- Nb₂B₃ (Cmcm): r2SCAN meta-GGA (remark: not checked against measurements) electron-phonon coupling constant λ 0.405, λ_tr along the a axis 0.420, b-axis transport EPC constant 0.410, transport electron-phonon coupling strength λ_tr for current along c 0.395, ω_ln (log-averaged phonon frequency) 35.5 meV
- Ce-doped m-HfO₂ (P21/c), 3.12 cat% Ce, no applied stress, one SQS realization with cell contents Hf₃₁CeO₆₄: HSE06 on r²SCAN+rVV10 geometries (remark: not checked against measurements) computed E_g (counting any defect levels) 4.1 eV
- the gas-phase dissociation ZrCl3(OPh)⁻ → ZrCl2(OPh) + Cl⁻: ωB97M-V//ωB97X-D3(BJ) (remark: not checked against measurements) fragmentation energy at 0 K 2.74 eV
- isolated neutral F–Bi atom pair, lowest electronic state found, relative to the separated-atom limit: scalar-relativistic Hartree-Fock (remark: not checked against measurements; lacks spin-orbit coupling, which matters here) interaction energy at a separation of 1.5 Å 5.298 eV, interaction energy at a separation of 1.6 Å 1.839 eV, interaction energy at a separation of 1.8 Å -1.228 eV
- clean Ru(0001) vs. amorphous Ta₂O₅ with 4.7 OH/nm², initial uptake of tricarbonyl(trimethylenemethane)ruthenium after the inhibitor aniline (100 Pa; a full layer wherever it stays), partial pressure of the precursor: 10 Pa: transition-state theory on optB88-vdW//r²SCAN+rVV10 (no better than guessing on published processes) (remark: r2SCAN+rVV10 missed its lab check on sticking probabilities; first steps on ideal surfaces, not a film's selectivity; one patch of a glass that a learned potential made; the limits are for a further step that takes 1 s or no time; the slab has a lower form; this approach missed its lab check on selectivity; uptake on Ru(0001) may be too high; uptake on Ta2O5 may be too low) lower bound on log10(r_uptake on Ru(0001) / r_uptake on Ta₂O₅) at 150 °C 5.2, upper end of the range of log10(rate on Ru(0001) / rate on Ta₂O₅) for uptake at 150 °C 7.1
- amorphous mixed oxide of indium, gallium and zinc in the atomic proportions 3:1:2, Ga atom (with a share of the trapped electrons; neighbours O at 1.86, 1.87 and 1.90 Å; nearest metal In at 2.57 Å; 1.85 Å from the defect) at an O vacancy holding one H (charge -1; as H on metal; the missing O was bonded to 2 In, 1 Ga and 1 Zn; nearest metals Ga at 1.9 Å, Zn at 1.9 Å, In at 2.1 Å, In at 2.3 Å and In at 3.7 Å): LAK on r²SCAN geometries (remark: such values missed their lab check; a learned potential made the glass; metals trap two of the electrons, and in HSE06 such forms are almost never as stable as charge +1) ⁷¹Ga quadrupolar coupling constant C_Q -14.5 MHz, quadrupole asymmetry parameter η 0.69
- the gas-phase oxidative addition Rh(C2H4)Cp + H2 → RhH2(C2H4)Cp: transition-state theory with Eckart tunneling on PW6B95-D3(BJ)//ωB97X-D3(BJ) (remark: the same calculation in ωB97M-V missed its lab check on rates; in ωB97M-V at 300 °C it's limited by collisions, so only an upper bound; overstated, as the saddle lies below the reactants; may be far slower at low pressure) log10 of the high-pressure-limit rate constant (cm³ molecule⁻¹ s⁻¹) at 100 °C -8.8, log10 of the high-pressure-limit rate constant (cm³ molecule⁻¹ s⁻¹) at 200 °C -8.8, log10 of the high-pressure-limit rate constant (cm³ molecule⁻¹ s⁻¹) at 300 °C -8.7, log10 of the high-pressure-limit rate constant (cm³ molecule⁻¹ s⁻¹) at 400 °C -8.8
- beta-Ga2O3 (C2/m), interstitial H, charge +1, no free-carrier scattering, 1e20 defects/cm³, averaged over directions: PBEsol (partly with r²SCAN force constants) + T-matrix and Boltzmann transport (remark: the same calculation in r2SCAN missed its lab check on dopants that give free carriers; the defect's scattering is probably a little low; rough, as an atom is too loosely held to be harmonic) lattice contribution to thermal conductivity at room temperature including boundary scattering with L_b = 20 nm 5.33 W/m-K, lattice contribution to thermal conductivity at room temperature including boundary scattering with L_b = 100 nm 8.35 W/m-K, lattice contribution to thermal conductivity at room temperature including boundary scattering with L_b = 1000 nm 12.3 W/m-K